Simulation summary

Task: estimate the DFT (r2SCAN) result for CaSnB2S6 (space group #148) (for T = 600 K).
Answer: lattice thermal conductivity 1.3 W/(m K), isotopically pure lattice thermal conductivity 1.3 W/(m K), lattice thermal conductivity in 100 nm grains 1.1 W/(m K), lattice thermal diffusivity 0.70 mm²/s, isochoric heat capacity 1.83 MJ/(m³ K) and heat capacity weighted anharmonic linewidth percent of frequency 5.9